{"compound": "ScCrO3", "space_group": "Pnma", "method": "r2SCAN+U", "net magnetization [μB/atom]": 0.00}
{"compound": "NiHf(BO₃)₂", "space_group": "P2/c, monoclinic", "method": "r2SCAN+U", "max. atomic moment [μB]": 1.74, "saturation magnetisation μ_0M_s [T]": 0.00, "min(E_non-FM) − E_FM [meV per magnetic atom]": -3}
{"compound": "CuMg₈Mn₇O₂₄ (copper magnesium manganese oxide)", "space_group": "P-1, triclinic", "method": "r2SCAN+U", "elastic shear modulus [GPa]": 98, "tensile modulus [GPa]": 249}
{"compound": "YbSc4O6", "space_group": "Cmcm", "method": "PBEsol", "calculated density [g/cc]": 5.98, "E_compound − E_competing phases [meV/atom]": 17, "density of states at the Fermi energy [per eV per atom]": 0.35}